First-principles data

## KAuC2 (P4/mmm)
CAM-B3LYP results
calculated band gap: 5.34 eV